| crystal | symmetry | method | ρλ product along the least favorable axis [×10⁻¹⁶ Ω m²] |
|---|---|---|---|
| BaLi₂Si₂Zn₂ | R3̄m | r2SCAN meta-GGA | 52.1 |